{"compound": "TiCuSn4", "space_group": "P4/mcc", "system": "Zr substituting for Ti, 1 in 4", "method": "SOGGA", "remark": "doubtful: it includes the strain energy of another functional's geometry", "ΔE_sub [eV]": 0.08}
{"compound": "cesium magnesium cadmium arsenide CsMg2Cd2As3", "space_group": "Pmmm, orthorhombic", "system": "substitutional Ag impurity at the Cd site (AgCd), 1 of 8 replaced", "method": "optB88-vdW", "remark": "doubtful: it includes the strain energy of another functional's geometry", "ΔE_sub [eV]": 0.71}
{"compound": "KH3O2", "space_group": "P2_1/c, monoclinic", "system": "substitutional Ba impurity at the K site (BaK), 1 of 8 replaced", "method": "DFT (LDA)", "remark": "doubtful: it includes the strain energy of another functional's geometry", "ΔE_sub [eV]": 0.91}
{"compound": "intermetallic TaNb6In", "space_group": "Pm-3, cubic", "system": "substitutional Ag impurity at the In site (AgIn), 1 of 4 replaced", "method": "MACE-MPA-0 (machine-learned potential)", "ΔE_sub [eV]": 0.78}
{"compound": "hafnium titanium molybdenum nitride Hf2TiMoN2", "space_group": "Amm2, orthorhombic", "system": "substitutional S impurity at the N site (SN) (next to 4 Hf, 1 Mo and 1 Ti), 1 of 8 replaced", "method": "r2SCAN+SOC", "remark": "doubtful: it includes the strain energy of another functional's geometry", "ΔE_sub [eV]": 2.40}
{"compound": "Cd3Se2Te", "space_group": "Fdd2, orthorhombic", "system": "substitutional S impurity at the Se site (SSe) (site 2 of 3), 1 of 8 replaced", "method": "LAK", "remark": "doubtful: it includes the strain energy of another functional's geometry", "ΔE_sub [eV]": -0.17}
{"compound": "As2SSe2", "space_group": "C2/m, monoclinic", "system": "substitutional Cl impurity at the Se site (ClSe) (3-fold site), 1 of 12 replaced", "method": "r2SCAN+D3(BJ)-ATM", "ΔE_sub [eV]": -0.43}
{"compound": "rubidium zinc telluride Rb2ZnTe2", "space_group": "Ibam, orthorhombic", "system": "substitutional Se impurity at the Te site (SeTe), 1 of 12 replaced", "method": "r2SCAN+rVV10", "remark": "doubtful: it includes the strain energy of another functional's geometry", "ΔE_sub [eV]": -0.38}
{"compound": "Ba2SrCaTe4", "space_group": "P2/m", "system": "Br substituting for Te (next to 3 Ba, 2 Ca and 1 Sr), 1 in 16", "method": "DFT-PBEsol", "ΔE_sub [eV]": -0.29}
{"compound": "intermetallic TiIrCoAl", "space_group": "F-43m, cubic", "system": "substitutional Mn impurity at the Ir site (MnIr), 1 of 8 replaced", "method": "SevenNet-l3i5 (machine-learned potential)", "ΔE_sub [eV]": 0.59}
{"compound": "Sr2ScRuO6", "space_group": "R-3", "system": "F substituting for O, 1 in 18", "method": "DFT (r2SCAN)", "remark": "not the ground state; doubtful: two programs disagree under PBEsol", "ΔE_sub [eV]": -1.31}
{"compound": "Al2NiIr2MnZr2", "space_group": "P-4m2, tetragonal", "system": "substitutional Ta impurity at the Zr site (TaZr), 1 of 8 replaced", "method": "PET-OMat-S (machine-learned potential)", "ΔE_sub [eV]": 0.17}
{"compound": "Sc3ZrGe2C2", "space_group": "P3m1", "system": "Ti substituting for Sc (site 1 of 3), 1 in 12", "method": "optB88-vdW", "remark": "doubtful: it includes the strain energy of another functional's geometry", "ΔE_sub [eV]": -0.06}
{"compound": "rubidium barium bromide RbBaBr3", "space_group": "Pmmn, orthorhombic", "system": "substitutional Sr impurity at the Rb site (SrRb), 1 of 6 replaced", "method": "PET-OMat-S (machine-learned potential)", "ΔE_sub [eV]": 0.00}
{"compound": "ordered Zr0.5Ti0.5Se2", "space_group": "P2/m, monoclinic", "system": "substitutional Ta impurity at the Zr site (TaZr), 1 of 4 replaced", "method": "PET-OMat-S (machine-learned potential)", "remark": "doubtful: it includes the strain energy of another functional's geometry", "ΔE_sub [eV]": 1.55}
{"compound": "Ti2NbSn", "space_group": "P42/mmc", "system": "Zr substituting for Nb, 1 in 8", "method": "hybrid DFT (HSE06)", "ΔE_sub [eV]": -0.11}
{"compound": "Rb2NaCrCl6", "space_group": "Fm-3m", "system": "Ti substituting for Cr, 1 in 4", "method": "BEEF-vdW", "remark": "doubtful: it includes the strain energy of another functional's geometry", "ΔE_sub [eV]": -1.84}
{"compound": "molybdenum gallium carbide Mo2Ga2C", "space_group": "P6_3/mmc, hexagonal", "system": "substitutional As impurity at the Ga site (AsGa), 1 of 16 replaced", "method": "hybrid DFT (HSE06)", "remark": "doubtful", "ΔE_sub [eV]": -0.14}
{"compound": "magnesium gadolinium oxide MgGd3O", "space_group": "R-3m, rhombohedral", "system": "substitutional Mn impurity at the Mg site (MnMg), 1 of 6 replaced", "method": "DFT (r2SCAN)", "ΔE_sub [eV]": 0.46}
{"compound": "Al3Ga3PSb5", "space_group": "Pmm2, orthorhombic", "system": "substitutional Sn impurity at the Sb site (SnSb) (site 4 of 5), 1 of 10 replaced", "method": "hybrid DFT (HSE06)", "remark": "doubtful: it includes the strain energy of another functional's geometry", "ΔE_sub [eV]": 1.24}
{"compound": "ScSCl", "space_group": "Pmmn", "system": "Ga substituting for Sc, 1 in 8", "method": "rev-vdW-DF2", "ΔE_sub [eV]": 4.23}
{"compound": "Bi2S3O12", "space_group": "C2/c, monoclinic", "system": "substitutional Sb impurity at the Bi site (SbBi), 1 of 4 replaced", "method": "r2SCAN+D3(BJ)-ATM", "remark": "doubtful: the cell isn't fully relaxed", "ΔE_sub [eV]": 0.88}
{"compound": "B-type scandia", "system": "substitutional Ru impurity at the Sc site (RuSc) (site 2 of 3), 1 of 12 replaced", "method": "DFT (r2SCAN)", "ΔE_sub [eV]": 8.40}
{"compound": "lanthanum yttrium oxide La2Y2O", "space_group": "P4/mmm, tetragonal", "system": "substitutional Lu impurity at the Y site (LuY) (14-fold site), 1 of 12 replaced", "method": "SevenNet-l3i5 (machine-learned potential)", "ΔE_sub [eV]": 0.09}
{"compound": "lithium iron aluminum oxide LiFeAl2O6", "space_group": "C2/m, monoclinic", "system": "substitutional Co impurity at the Fe site (CoFe), 1 of 5 replaced", "method": "hybrid DFT (HSE06)", "remark": "not the ground state; doubtful: two programs disagree under PBEsol", "ΔE_sub [eV]": 1.60}
{"compound": "chalcopyrite AGSe", "system": "substitutional Zn impurity at the Ga site (ZnGa), 1 of 10 replaced", "method": "r2SCAN+D3(BJ)-ATM", "ΔE_sub [eV]": 0.70}
{"compound": "ordered In0.125Ga0.5Al0.375As", "space_group": "Pm, monoclinic", "system": "substitutional Si impurity at the Ga site (SiGa) (site 4 of 4), 1 of 16 replaced", "method": "DFT (r2SCAN)", "remark": "doubtful", "ΔE_sub [eV]": 1.56}
{"compound": "intermetallic Ti3Nb13", "space_group": "Amm2, orthorhombic", "system": "substitutional Hf impurity at the Ti site (HfTi) (next to 12 Nb and 2 Ti), 1 of 6 replaced", "method": "r2SCAN+SOC", "remark": "doubtful: it includes the strain energy of another functional's geometry", "ΔE_sub [eV]": 0.10}
{"compound": "LaYPd2", "space_group": "P4/mmm", "system": "Pt substituting for Pd, 1 in 16", "method": "PET-OMat-S (machine-learned potential)", "ΔE_sub [eV]": -0.69}
{"compound": "intermetallic Mg2YAg", "space_group": "Cmcm, orthorhombic", "system": "substitutional Hf impurity at the Y site (HfY), 1 of 8 replaced", "method": "optB88-vdW", "remark": "doubtful: it includes the strain energy of another functional's geometry", "ΔE_sub [eV]": 1.64}
{"compound": "1T-SnSe2", "space_group": "P-3m1", "system": "Lu substituting for Sn, 1 in 9", "method": "DFT (LDA)", "remark": "doubtful: it includes the strain energy of another functional's geometry", "ΔE_sub [eV]": -2.37}
{"compound": "intermetallic La5Ru3Ga2", "space_group": "I2_13, cubic", "system": "substitutional Pb impurity at the Ga site (PbGa), 1 of 8 replaced", "method": "N12", "remark": "doubtful: it includes the strain energy of another functional's geometry", "ΔE_sub [eV]": 0.75}